Calculated properties

When gallium(III) arsenide ((110) in-plane biaxial strain of +2%, no out-of-plane cell relaxation) is calculated with DFT (PBE), the energy relative to the unstrained cell is 8.459 meV/atom and the mean in-plane stress, positive in tension is 2.742 GPa.

We ran PET-OMat-S+D3(BJ) (machine-learned potential) on MgZnSe2 [R3m, rhombohedral] (under uniaxial strain of +1% in the [11-20] direction) and found that its energy relative to the unstrained cell is 0.444 meV/atom and its uniaxial stress, positive in tension is 0.574 GPa.

When InGaO3 [R3c, rhombohedral] (-0.8% (0001) biaxial strain) is calculated with r2SCAN meta-GGA, the energy relative to the unstrained cell is 1.887 meV/atom and the mean in-plane stress, positive in tension is -3.458 GPa.

When LiNbO3 [P21/c] (+3% uniaxial strain along [010], other dimensions held) is calculated with DFT (PBEsol), the energy relative to the unstrained cell is 5.044 meV/atom and the uniaxial stress, positive in tension is 4.661 GPa.

We ran PET-OMAD-S (machine-learned potential) on SrHfCu8Ge2 [Cmmm, orthorhombic] (-2.4% (010) biaxial strain) and found that its energy relative to the unstrained cell is 11.38 meV/atom and its mean in-plane stress, positive in tension is -5.508 GPa.

We ran PBE+D3(BJ) on InGaSe2 [P-3m1, trigonal] ((0001) in-plane biaxial strain of +2.4%, no out-of-plane cell relaxation) and found that its energy relative to the unstrained cell is 8.461 meV/atom and its mean in-plane stress, positive in tension is 2.059 GPa.

When Sr2TiSnO6 [P4mm, tetragonal] (+2.25% (001) biaxial strain) is calculated with DFT-LDA, the energy relative to the unstrained cell is 13.40 meV/atom and the mean in-plane stress, positive in tension is 7.736 GPa.

When CuAu-ordered Ga2AsP [P-4m2, tetragonal] ((001) in-plane biaxial strain of +3%, no out-of-plane cell relaxation) is calculated with rSCAN, the energy relative to the unstrained cell is 21.23 meV/atom and the mean in-plane stress, positive in tension is 4.956 GPa.

We ran PET-OMAD-S+D3(BJ) (machine-learned potential) on SnSiO4 [P2, monoclinic] (uniaxial [010] strain of -4.5%, laterally clamped) and found that its energy relative to the unstrained cell is 3.187 meV/atom and its uniaxial stress, positive in tension is -1.756 GPa.

We ran PET-OMat-S+D3(BJ) (machine-learned potential) on a free-standing 2D crystal of boron nitride (+0.8% in-plane biaxial strain) and found that its energy relative to the unstrained cell is 3.752 meV/atom and its mean in-plane stress, positive in tension is 2.697 N/m.

When stannous oxide [Pmn21, orthorhombic] (under uniaxial strain of +1% in the [001] direction) is calculated with PET-OMAD-S+D3(BJ) (machine-learned potential) (remark: doubtful: it relaxed to a cell whose proportions differ from the given one's by over 8%), the energy relative to the unstrained cell is 0.179 meV/atom and the uniaxial stress, positive in tension is 0.329 GPa.

When Al2PSb [R3m, rhombohedral] (+2% (0001) biaxial strain) is calculated with r2SCAN+rVV10, the energy relative to the unstrained cell is 8.841 meV/atom and the mean in-plane stress, positive in tension is 2.825 GPa.

When Sc2Ti2O7 [C2/m, monoclinic] (+1.5% (010) biaxial strain) is calculated with PET-OMat-S (machine-learned potential), the energy relative to the unstrained cell is 3.918 meV/atom and the mean in-plane stress, positive in tension is 3.061 GPa.

When GaAl4As5 [Imm2, orthorhombic] (under uniaxial strain of +1% in the [001] direction) is calculated with DFT (PBE), the energy relative to the unstrained cell is 0.552 meV/atom and the uniaxial stress, positive in tension is 0.756 GPa.

We ran DFT (PBEsol) on Si3Ge5 [Pmm2, orthorhombic] ((100) in-plane biaxial strain of +1.5%, no out-of-plane cell relaxation) and found that its energy relative to the unstrained cell is 5.736 meV/atom and its mean in-plane stress, positive in tension is 2.755 GPa.

When Cs2HgF4 [I4/mmm, tetragonal] (-3% (001) biaxial strain) is calculated with DFT-LDA, the energy relative to the unstrained cell is 7.954 meV/atom and the mean in-plane stress, positive in tension is -2.224 GPa.

When WMoO6 [P4cc, tetragonal] (-1.5% (001) biaxial strain) is calculated with PET-OMat-S (machine-learned potential), the energy relative to the unstrained cell is 2.972 meV/atom and the mean in-plane stress, positive in tension is -2.396 GPa.

We ran PBE+D3(BJ) on a free-standing 2D crystal of InGaSSe (+3% in-plane biaxial strain) and found that its energy relative to the unstrained cell is 12.64 meV/atom and its mean in-plane stress, positive in tension is 2.095 N/m.

When Al2NP [R3m, rhombohedral] (under uniaxial strain of -0.5% in the [1-100] direction) is calculated with DFT (PBEsol), the energy relative to the unstrained cell is 0.133 meV/atom and the uniaxial stress, positive in tension is -0.641 GPa.

When In5As3Sb2 [I-4m2, tetragonal] (-0.8% (001) biaxial strain) is calculated with DFT (PBEsol), the energy relative to the unstrained cell is 0.838 meV/atom and the mean in-plane stress, positive in tension is -0.542 GPa.

We ran DFT (PBEsol) on TiSi3C4 [P3m1, trigonal] (+1.6% (0001) biaxial strain) and found that its energy relative to the unstrained cell is 8.275 meV/atom and its mean in-plane stress, positive in tension is 7.364 GPa.

When wurtzite ZnO [P63mc] (-0.75% biaxial strain in the (0001) plane) is calculated with DFT (PBE), the energy relative to the unstrained cell is 0.998 meV/atom and the mean in-plane stress, positive in tension is -1.573 GPa.

We ran DFT (PBE) on wurtzite BeO [P63mc] (+1% uniaxial strain along [11-20]) and found that its energy relative to the unstrained cell is 0.730 meV/atom and its uniaxial stress, positive in tension is 3.782 GPa.

We ran DFT (PBEsol) on MgZnO2 [I41/amd] (+0.5% uniaxial strain along [100]) and found that its energy relative to the unstrained cell is 0.119 meV/atom and its uniaxial stress, positive in tension is 0.959 GPa.

We ran PET-MAD-S 1.6 (machine-learned potential) on α-silicon nitride (uniaxial [11-20] strain of +2.4%, laterally clamped) and found that its energy relative to the unstrained cell is 7.456 meV/atom and its uniaxial stress, positive in tension is 9.429 GPa.

When BaPdF4 [I4/mcm, tetragonal] (-2.25% (110) biaxial strain) is calculated with DFT (PBE), the energy relative to the unstrained cell is 5.790 meV/atom and the mean in-plane stress, positive in tension is -2.029 GPa.

We ran DFT (PBE) on In3GaP4 [P-4m2, tetragonal] (-1.6% (001) biaxial strain) and found that its energy relative to the unstrained cell is 3.913 meV/atom and its mean in-plane stress, positive in tension is -1.566 GPa.

We ran DFT (PBEsol) on Ti2NbVN4 [Pmmm, orthorhombic] (-2% (001) biaxial strain) (remark: doubtful) and found that its energy relative to the unstrained cell is 14.71 meV/atom.

We ran AM05 on Al3P2As [Imm2, orthorhombic] (uniaxial [001] strain of +2%, laterally clamped) and found that its energy relative to the unstrained cell is 3.148 meV/atom and its uniaxial stress, positive in tension is 2.361 GPa.

We ran PET-OMAD-S (machine-learned potential) on PdPtGe [Pm, monoclinic] (-0.8% (010) biaxial strain) and found that its energy relative to the unstrained cell is 0.456 meV/atom and its mean in-plane stress, positive in tension is -0.676 GPa.

We ran SevenNet-l3i5+D3(BJ) (machine-learned potential) on a free-standing 2D crystal of MoW3S2Se6 (+1% in-plane biaxial strain) and found that its energy relative to the unstrained cell is 2.771 meV/atom and its mean in-plane stress, positive in tension is 1.414 N/m.

When iron(III) oxide [R-3c, rhombohedral] (-1% (0001) biaxial strain) is calculated with PET-OMat-S (machine-learned potential), the energy relative to the unstrained cell is 2.359 meV/atom and the mean in-plane stress, positive in tension is -3.501 GPa.